Fe-Co-Ni compound FeCo<sub>3</sub>Ni<sub>8</sub> in P-31m by r2SCAN+rVV10 -> density of states within about 0.4 eV of the Fermi level 0.918 states/eV per atom, spin polarisation near the Fermi level -69.12 %, largest spin moment on one atom 3.091 μB
Zr2Ti2TeSe4S3 in Pm by LDA -> density of states within about 0.4 eV of the Fermi level 0.299 states/eV per atom
Hf12TeS3 in P1 by r2SCAN -> volume 19.6 Å³/atom
Ag<sub>2</sub>CdSiS<sub>2</sub>Se<sub>2</sub> in Fmm2 by HSE06 -> theoretical smallest direct gap 1.719 eV
Ba<sub>3</sub>Sr<sub>3</sub>Bi<sub>2</sub>SbCl<sub>3</sub> in Cm by PBEsol -> energy of formation -1.54 eV/atom
(010) CuGe<sub>2</sub>P<sub>3</sub> surface in Cc, film thickness 17.0 Å by PET-OMAD-S (machine-learned potential) -> surface energy 0.84 J/m2
ZnYInGeN4 in C2 by r2SCAN -> median energy of the optical transitions 6.217 eV, energy of mixing from ZnY2GeN4 and ZnIn2GeN4 in the I-42m structure -12.39 meV/atom
HfTaSe (hafnium tantalum selenide) in P4/nmm by rVV10 -> volume 20.7 Å³/atom
ordered CaAl<sub>3.5</sub>Ga<sub>0.5</sub> in C222 by LDA -> density of states within about 0.4 eV of the Fermi level 0.335 states/eV per atom
La-Pt-Au compound La<sub>4</sub>Pt<sub>3</sub>Au in Pmm2, neutral La vacancy (next to 2 Au and 5 Pt), 32-atom supercell, elemental reference states by PBEsol (remark: doubtful) -> defect formation energy 3.25 eV
(100) Sc<sub>6</sub>CN<sub>2</sub> surface in C2/m, film thickness 6.9 Å by r2SCAN -> density of states within about 0.2 eV of the Fermi level 0.818 states/eV per atom
Ba-Ag-Sn compound Ba<sub>3</sub>Ag<sub>2</sub>Sn<sub>2</sub> in C2/m, (010) face, film thickness 7.4 Å by r2SCAN+SOC (remark: doubtful: it includes the strain energy of another functional's geometry) -> surface energy 0.66 J/m2
(0001) ordered W<sub>0.6</sub>Mo<sub>0.4</sub> surface in R-3m, film thickness 13.6 Å by MS-PBEl (remark: doubtful: it includes the strain energy of another functional's geometry) -> surface energy 3.71 J/m2
(11-20) Zr<sub>2</sub>Nb<sub>2</sub>CN<sub>3</sub> surface in R3m, film thickness 6.4 Å by PBEsol -> work function 3.29 eV
PbCl<sub>2</sub>F in I4/mmm by r2SCAN -> hole mass (harmonic mean over directions) 0.550 m_e
SrMoO4 in Cmcm by HSE12 -> theoretical band gap 6.13 eV